{"formula": "C10H6F6N2O2", "sg": "P-1", "case": "at 6 GPa", "xc": "r²SCAN+D3(BJ)", "maximum first-shell C–neighbour separation r_max [Å]": 1.399, "volumetric strain [%]": -17.89}
{"formula": "C₆H₂Br₂N₂O", "sg": "No. 19", "xc": "HSE06+D3", "maximum first-shell C–neighbour separation r_max [Å]": 1.431}
{"formula": "C₂₂H₁₄N₂", "sg": "No. 14", "case": "at a pressure of 4 GPa", "xc": "HSE06+D3", "maximum first-shell C–neighbour separation r_max [Å]": 1.439, "volumetric strain [%]": -15.08}
{"formula": "monoclinic tetrathiafulvalene (C₆H₄S₄)", "case": "at a pressure of 6 GPa", "xc": "r²SCAN+D3(BJ)", "maximum first-shell C–neighbour separation r_max [Å]": 1.344, "volumetric strain [%]": -19.54}
{"formula": "C₈H₅ClN₄", "sg": "No. 2", "case": "+0.5% equibiaxial strain in (001)", "xc": "r²SCAN+D3(BJ)", "maximum first-shell C–neighbour separation r_max [Å]": 1.471, "out-of-plane strain ε_⊥ for the (001) orientation [%]": -0.384}
{"formula": "CSiSn₃", "sg": "No. 46", "xc": "r2SCAN", "maximum first-shell C–neighbour separation r_max [Å]": 1.678}
{"formula": "CSi₄", "sg": "No. 44", "case": "+4.5% equibiaxial strain in (001)", "xc": "r2SCAN", "maximum first-shell C–neighbour separation r_max [Å]": 2.089, "out-of-plane strain ε_⊥ for the (001) orientation [%]": -3.204}
{"formula": "C₃₄H₄₄", "sg": "No. 2", "case": "at a pressure of 1 GPa", "xc": "HSE06+D3", "maximum first-shell C–neighbour separation r_max [Å]": 1.499, "volumetric strain [%]": -6.772}
{"formula": "C₂₈H₁₈N₆", "sg": "No. 2", "case": "at a pressure of 1.5 GPa", "xc": "rVV10", "maximum first-shell C–neighbour separation r_max [Å]": 1.493, "volumetric strain [%]": -7.000}
{"formula": "C₁₈H₁₂Br₄", "sg": "No. 2", "case": "at a pressure of 8 GPa", "xc": "r²SCAN+D3(BJ)", "maximum first-shell C–neighbour separation r_max [Å]": 1.425, "volumetric strain [%]": -25.48}
{"formula": "C₁₄H₁₂O₈S₄", "sg": "No. 2", "case": "-2% equibiaxial strain in (001)", "xc": "HSE06+D3", "maximum first-shell C–neighbour separation r_max [Å]": 1.481}
{"formula": "CGe₁₀Si", "sg": "No. 8", "case": "at a pressure of 4 GPa", "xc": "r2SCAN", "maximum first-shell C–neighbour separation r_max [Å]": 2.178, "volumetric strain [%]": -4.400}
{"formula": "C₂H₇N₃O₂", "sg": "No. 2", "case": "+1.2% equibiaxial strain in (010)", "xc": "HSE06+D3", "maximum first-shell C–neighbour separation r_max [Å]": 1.096, "out-of-plane strain ε_⊥ for the (010) orientation [%]": -0.939}
{"formula": "Br₆C₆", "sg": "No. 14", "case": "+0.75% equibiaxial strain in (100)", "xc": "HSE06+D3", "maximum first-shell C–neighbour separation r_max [Å]": 1.398, "out-of-plane strain ε_⊥ for the (100) orientation [%]": -0.534}
{"formula": "C5H6N2O5", "sg": "P-1", "case": "+1.2% biaxial strain in the (001) plane", "xc": "r²SCAN+D3(BJ)", "maximum first-shell C–neighbour separation r_max [Å]": 1.499, "out-of-plane strain ε_⊥ for the (001) orientation [%]": -0.794}
{"formula": "C₂₆H₂₆S₂", "sg": "No. 2", "case": "at a pressure of 3 GPa", "xc": "r²SCAN+D3(BJ)", "maximum first-shell C–neighbour separation r_max [Å]": 1.493, "volumetric strain [%]": -14.59}
{"formula": "C₄₆H₂₆Br₆N₈O₁₂", "sg": "No. 2", "xc": "rVV10", "maximum first-shell C–neighbour separation r_max [Å]": 1.562}
{"formula": "C4H20Cl6Ir2O6", "sg": "P-1", "case": "-3% uniaxial strain along [100]", "xc": "HSE06+D3", "maximum first-shell C–neighbour separation r_max [Å]": 1.090, "avg. transverse strain ε_T [%]": 0.763}
{"formula": "C₃GeSi₇Sn", "sg": "No. 8", "case": "-4.5% equibiaxial strain in (001)", "xc": "r2SCAN", "maximum first-shell C–neighbour separation r_max [Å]": 2.117, "out-of-plane strain ε_⊥ for the (001) orientation [%]": 3.220}
{"formula": "coronene (C₂₄H₁₂)", "case": "at a pressure of 6 GPa", "xc": "HSE06+D3", "maximum first-shell C–neighbour separation r_max [Å]": 1.412, "volumetric strain [%]": -20.16}
{"formula": "Pb5Si4C3", "sg": "Pm", "case": "at 2 GPa", "xc": "r2SCAN", "maximum first-shell C–neighbour separation r_max [Å]": 1.800, "volumetric strain [%]": -3.502}
{"formula": "C6H8N2O2", "sg": "P21/c", "xc": "r²SCAN+D3(BJ)", "maximum first-shell C–neighbour separation r_max [Å]": 1.476}
{"formula": "C₄H₆N₆O₃", "sg": "No. 15", "case": "at a pressure of 1 GPa", "xc": "HSE06+D3", "maximum first-shell C–neighbour separation r_max [Å]": 1.465, "volumetric strain [%]": -6.254}
{"formula": "C12H10N2Te2", "sg": "P1", "case": "at 4.5 GPa", "xc": "r²SCAN+D3(BJ)", "maximum first-shell C–neighbour separation r_max [Å]": 1.490, "volumetric strain [%]": -16.84}
{"formula": "CSe₂ (carbon diselenide)", "sg": "No. 64", "case": "at a pressure of 3 GPa", "xc": "r²SCAN+rVV10", "maximum first-shell C–neighbour separation r_max [Å]": 1.692, "volumetric strain [%]": -18.22}
{"formula": "C₁₆H₁₅", "sg": "No. 2", "xc": "r²SCAN+D3(BJ)", "maximum first-shell C–neighbour separation r_max [Å]": 1.499}
{"formula": "CF5NS2", "sg": "P-1", "case": "-1% biaxial strain in the (100) plane", "xc": "HSE06+D3", "maximum first-shell C–neighbour separation r_max [Å]": 1.216}